Within r2SCAN+D3(BJ), trigonal HfZr2Se3Te3 [P3m1] (pressure: 3 GPa) is found to have a relative change in volume ΔV/V_0 of -7.721 %. Within DFT-PBEsol, tetragonal Ba2Cu2CoO2S2 [I4/mmm] (pressure: 6 GPa) is found to have a relative change in volume ΔV/V_0 of -5.910 %. Within DFT-r2SCAN, tetragonal ordered GeAs0.25P0.75 [I4mm] (pressure: 9 GPa) is found to have a relative change in volume ΔV/V_0 of -8.717 %. rhombohedral ordered GaP0.25As0.25Sb0.5 [R3m] (pressure: 4.5 GPa) was studied in DFT-r2SCAN, where its relative change in volume ΔV/V_0 equals -6.042 %. rhombohedral SnZnSe2 [R3m] (pressure: 2 GPa) was studied in r2SCAN+D3(BJ), where its relative change in volume ΔV/V_0 equals -6.036 %. trigonal SiS2 [P3_221] (pressure: 4.5 GPa) was studied in DFT-r2SCAN, where its relative change in volume ΔV/V_0 equals -9.284 %. Within DFT-r2SCAN, hexagonal CaZnSn [P6_3mc] (pressure: 0.5 GPa) is found to have a relative change in volume ΔV/V_0 of -0.960 %. Within DFT-r2SCAN, rhombohedral Ge2Si3C2 [R3m] (pressure: 6 GPa) is found to have a relative change in volume ΔV/V_0 of -4.571 %. trigonal Ga6Se5S [P3m1] (pressure: 3 GPa) was studied in r2SCAN+D3(BJ), where its relative change in volume ΔV/V_0 equals -7.398 %. rhombohedral ordered In0.2Al0.8P0.6As0.4 [R3m] (pressure: 4.5 GPa) was studied in DFT-r2SCAN, where its relative change in volume ΔV/V_0 equals -4.957 %. tetragonal NaBa4CuC2O10 [I-42m] (pressure: 6 GPa) was studied in DFT-r2SCAN, where its relative change in volume ΔV/V_0 equals -6.420 %. tetragonal NbRuNiAl [I-4m2] (pressure: 6 GPa) was studied in DFT-r2SCAN, where its relative change in volume ΔV/V_0 equals -2.614 %. Within r2SCAN+D3(BJ), ZrOHI [R-3m] (at 4 GPa) is found to have a relative change in volume ΔV/V_0 of -6.226 %. MgCd4Se2Te3 [R3m] (at 6 GPa) was studied in DFT-HSE06, where its relative change in volume ΔV/V_0 equals -10.47 %. Within r2SCAN+D3(BJ), rhombohedral YbOCl [R-3m] (pressure: 4 GPa) is found to have a relative change in volume ΔV/V_0 of -6.745 %. Within DFT-r2SCAN, tetragonal Rh2Cu3 [I4/mmm] (pressure: 16 GPa) is found to have a relative change in volume ΔV/V_0 of -6.726 %.